First-principles data

compound	symmetry	experimental value	functional	remark	enthalpy of formation [eV/atom]
TiMo2Si3Ge3	C2	-	r2SCAN-L	doubtful: it includes the strain energy of another functional's geometry	-0.21
Nb₂W₂Mo₃	C2/m, No. 12	-	LDA	doubtful: it includes the strain energy of another functional's geometry	-0.07
GaAlPSb	Cm, No. 8	-	r²SCAN	-	-0.37
Hg5S2Te3	I-4m2	-	LDA	-	-0.17
InGaAlSb₃	Amm2, No. 38	-	PET-OMat-S (machine-learned potential)	-	0.06
Cs₂Ag₄BrCl₅	Amm2, No. 38	-	SevenNet-l3i5 (machine-learned potential)	-	-1.00
Cu2Ga4P2SeS3	C2	-	PET-OMAD-S (machine-learned potential)	-	-0.51
OsSi₂ (osmium disilicide)	Cmce, No. 64	formation enthalpy = -114.7 kJ/mol	TM	doubtful: it includes the strain energy of another functional's geometry	-0.54
ScNiP	Pnma	-	MACE-MPA-0 (machine-learned potential)	-	-1.20
1T'-tantalum(IV) telluride	-	-	HSE06+D3(BJ)	-	-0.48
RbNaZnS2	C2/c	-	SOGGA	-	-0.97
SnGe	P6₃/mmc, No. 194	-	r²SCAN	-	0.03
Mg₅ZrTa₃	Imm2, No. 44	-	PBEsol	-	0.15
Sr₂Ca₂Mg	I4/mmm, No. 139	-	HSE06	doubtful: it includes the strain energy of another functional's geometry	0.00
Mg₂In₇	P3̄1m, No. 162	-	PET-OMat-S (machine-learned potential)	-	-0.04
SrRhNiSb₂	P4/nmm, No. 129	-	r²SCAN	-	-0.69